DFT results

rhombohedral TlLaIn2Cl6 (R3) / PBEsol / bulk modulus B 14 GPa